Computed values

According to PET-MAD-S 1.6 (machine-learned potential), GaTi₂P in R-3m has a polycrystalline shear modulus in the Voigt-Reuss-Hill approximation of 46.26 GPa, an E_VRH of 123.1 GPa, a C11 of 193.2 GPa, a C12 of 79.87 GPa, a C13 of 102.5 GPa and a C33 of 140.0 GPa.
At the r2SCAN level, CdMgBa₁₀ in I4/mmm shows a polycrystalline shear modulus in the Voigt-Reuss-Hill approximation of 5.60 GPa, an E_VRH of 14.12 GPa, a C11 of 14.49 GPa, a C12 of 9.24 GPa, a C13 of 6.84 GPa and a C33 of 14.16 GPa.
At the PET-OMAD-S (machine-learned potential) level, Ga5Sb3Se3 in Pmm2 shows a polycrystalline shear modulus in the Voigt-Reuss-Hill approximation of 17.93 GPa, an E_VRH of 45.41 GPa, a Hill-averaged Poisson ratio of 0.266, an aggregate compressional wave velocity VP of 3.294 km/s, a shear sound speed (polycrystalline) of 1.859 km/s and an elastic Debye temperature θD of 203.6 K.
At the PET-OMAD-S (machine-learned potential) level, GaAgRhIr in F-43m shows a polycrystalline shear modulus in the Voigt-Reuss-Hill approximation of 51.60 GPa, an E_VRH of 143.0 GPa, a C11 of 245.8 GPa, a C12 of 191.1 GPa, a C44 of 78.81 GPa and a Hill-averaged Poisson ratio of 0.386.
At the PET-OMat-S (machine-learned potential) level, InAg₈ in I4/mmm shows a polycrystalline shear modulus in the Voigt-Reuss-Hill approximation of 21.33 GPa, an E_VRH of 59.08 GPa, a C11 of 122.8 GPa, a C12 of 55.99 GPa, a C13 of 78.51 GPa and a C33 of 100.4 GPa.
According to MACE-MPA-0 (machine-learned potential), CuEuGe₃ in I4mm has a polycrystalline shear modulus in the Voigt-Reuss-Hill approximation of 24.96 GPa, an E_VRH of 65.98 GPa, a C11 of 80.96 GPa, a C12 of 53.49 GPa, a C13 of 49.40 GPa and a C33 of 89.07 GPa.
At the PET-OMat-S (machine-learned potential) level, AuSiP₂ in P-4m2 shows a polycrystalline shear modulus in the Voigt-Reuss-Hill approximation of 34.55 GPa, an E_VRH of 92.09 GPa, a C11 of 130.5 GPa, a C12 of 53.92 GPa, a C13 of 77.33 GPa and a C33 of 163.1 GPa.
At the PET-OMat-S (machine-learned potential) level, Mo₂WC₃ in Amm2 shows a polycrystalline shear modulus in the Voigt-Reuss-Hill approximation of 240.0 GPa, an E_VRH of 587.7 GPa, a Hill-averaged Poisson ratio of 0.224, an aggregate compressional wave velocity VP of 7.873 km/s, a shear sound speed (polycrystalline) of 4.694 km/s and an elastic Debye temperature θD of 707.3 K.
At the PET-OMAD-S (machine-learned potential) level, Lu3TaN4 in Cmmm shows a polycrystalline shear modulus in the Voigt-Reuss-Hill approximation of 145.5 GPa, an E_VRH of 358.6 GPa, a Hill-averaged Poisson ratio of 0.233, an aggregate compressional wave velocity VP of 5.613 km/s, a shear sound speed (polycrystalline) of 3.314 km/s and an elastic Debye temperature θD of 478.3 K.
According to SevenNet-l3i5 (machine-learned potential), Mg5ZnSe in P4/mmm has a polycrystalline shear modulus in the Voigt-Reuss-Hill approximation of 12.89 GPa, an E_VRH of 35.37 GPa, a C11 of 56.22 GPa, a C12 of 40.90 GPa, a C13 of 36.08 GPa and a C33 of 77.34 GPa.
At the PET-OMat-S (machine-learned potential) level, MoTi₂Zr in P4/mmm (remark: doubtful: the cell is unstable against strain in DFT) shows a polycrystalline shear modulus in the Voigt-Reuss-Hill approximation of 10.72 GPa, an E_VRH of 31.08 GPa, a C11 of 170.0 GPa, a C12 of 84.03 GPa, a C13 of 82.16 GPa and a C33 of 116.2 GPa.
According to MACE-MPA-0 (machine-learned potential), W₆Ta in R-3m has a polycrystalline shear modulus in the Voigt-Reuss-Hill approximation of 140.5 GPa, an E_VRH of 372.6 GPa, a C11 of 537.5 GPa, a C12 of 258.8 GPa, a C13 of 273.3 GPa and a C33 of 519.8 GPa.